First-principles data

Within rVV10, cobalt monoboride [No. 62] (applied [001]–[010] shear of +4.5%) is found to have a DOS within ~0.2 eV of EF of 0.275 states/eV per atom, a ΔE vs. the undeformed cell of 10.07 meV/atom and a shearing stress of 9.122 GPa.
Within r2SCAN+D4, SrCaCdI6 [P312] is found to have an E_form of -1.72 eV per atom.
InAl3P4 [P-4m2] (at 2 GPa) was studied in DFT (PBEsol), where its lowest Γ-point phonon frequency excluding acoustic modes (imaginary reported as negative) equals 72.14 1/cm, its orientation-averaged phonon thermal conductivity at 300 K equals 27.51 W/(m·K), its lattice thermal conductivity perpendicular to the c axis at 300 K equals 32.64 W/(m·K), its κL,c(300 K) equals 17.24 W/(m·K) and its Tr(κL)/3 at 300 K with zero isotopic mass variance equals 27.56 W/(m·K).
Al2ZrO5 [No. 63] (ε_biax = +1% in the (001) plane, all other strains zero) was studied in rigid-ion Morse (force field), where its ΔE vs. the undeformed cell equals 3.216 meV/atom and its mean in-plane stress σ∥ (positive = tensile) equals 4.484 GPa.